First-principles data

Zr2GeSi3 (C2, monoclinic) by PET-OMat-S (machine-learned potential) => enthalpy of formation -0.55 eV per atom
Ga2BAs3 (P3m1, trigonal) by GGA-PBEsol (remark: doubtful: it includes the strain energy of another functional's geometry) => enthalpy of formation -0.02 eV per atom
Ti2AlN3 (P63mc, hexagonal) by GGA-PBE => enthalpy of formation -1.27 eV per atom
In2Al3P2As3 (R3m) by MACE-MPA-0 (machine-learned potential) => enthalpy of formation -0.38 eV per atom
Ti2NbTaSi8 (Pmm2) by GGA-PBE => enthalpy of formation -0.45 eV per atom
ZrTiS4 (P4/nbm), started as P4/nbm by PET-OMat-S (machine-learned potential) => enthalpy of formation -1.18 eV per atom
Pb3Ge2Si (P3m1, trigonal) by GGA-PBE => enthalpy of formation 0.32 eV per atom
Pb2SSe (Imma) by PET-OMAD-S (machine-learned potential) => enthalpy of formation -0.53 eV per atom
Cd2SeTe (R3m, rhombohedral) by r2SCAN+rVV10+SOC => enthalpy of formation -0.59 eV per atom
NbTaGe2 (P4/mmm) by GGA-PBE => enthalpy of formation 0.00 eV per atom
Sn4SSe2Te (C2/m, monoclinic) by RPBE (remark: doubtful: it includes the strain energy of another functional's geometry) => enthalpy of formation -0.36 eV per atom
MgSnN2 (magnesium tin nitride) (R3m, rhombohedral) by PET-OMAD-S (machine-learned potential) => enthalpy of formation -0.34 eV per atom